First-principles data

| Crystal | Space group | Functional | Result |
|---|---|---|---|
| monoclinic potassium europium iodide KEu₂I₅ | P2₁/c | r2SCAN+rVV10 | average second-order on-site IFC of K atoms 18 N/m; average second-order on-site IFC of Eu atoms 55 N/m; average second-order on-site IFC of I atoms 44 N/m |
| cubic mercury indium sulfide HgIn₂S₄ | Fd3̄m | r2SCAN | average second-order on-site IFC of Hg atoms 60 N/m; average second-order on-site IFC of In atoms 119 N/m; average second-order on-site IFC of S atoms 117 N/m |
| PrOI | P4/nmm | r2SCAN+rVV10 | average second-order on-site IFC of Pr atoms 198 N/m; average second-order on-site IFC of O atoms 162 N/m; average second-order on-site IFC of I atoms 49 N/m |
| hexagonal SnFe | - | r2SCAN | average second-order on-site IFC of Fe atoms 132 N/m; average second-order on-site IFC of Sn atoms 125 N/m |
| monoclinic strontium cerium iridium oxide Sr₂CeIrO₆ | P2₁/c | r2SCAN | average second-order on-site IFC of Sr atoms 87 N/m; average second-order on-site IFC of Ce atoms 294 N/m; average second-order on-site IFC of Ir atoms 588 N/m; average second-order on-site IFC of O atoms 150 N/m |
| trigonal chromium uranium oxide Cr₂UO₆ | P3̄1m | r2SCAN+U | average second-order on-site IFC of Cr atoms 339 N/m; average second-order on-site IFC of U atoms 529 N/m; average second-order on-site IFC of O atoms 194 N/m |
| glaserite K₃NaS₂O₈ | - | r2SCAN | average second-order on-site IFC of K atoms 44 N/m; average second-order on-site IFC of Na atoms 55 N/m; average second-order on-site IFC of S atoms 1244 N/m; average second-order on-site IFC of O atoms 349 N/m |
| rhombohedral HgMgSeS | R3m | r2SCAN+rVV10 | average second-order on-site IFC of Mg atoms 94 N/m; average second-order on-site IFC of Hg atoms 80 N/m; average second-order on-site IFC of Se atoms 120 N/m; average second-order on-site IFC of S atoms 110 N/m |
| monoclinic barium phosphide BaP₂ | P2₁/c | r2SCAN+rVV10 | average second-order on-site IFC of Ba atoms 63 N/m; average second-order on-site IFC of P atoms 132 N/m |
| orthorhombic gallium sulfide Ga₂S₃ | Imm2 | r2SCAN | average second-order on-site IFC of Ga atoms 184 N/m; average second-order on-site IFC of S atoms 154 N/m |
| NiAs-type MgSe | - | r2SCAN | average second-order on-site IFC of Mg atoms 68 N/m; average second-order on-site IFC of Se atoms 99 N/m |
| orthorhombic manganese iron boride MnFeB₂ | Amm2 | r2SCAN | average second-order on-site IFC of Mn atoms 253 N/m; average second-order on-site IFC of Fe atoms 228 N/m; average second-order on-site IFC of B atoms 230 N/m |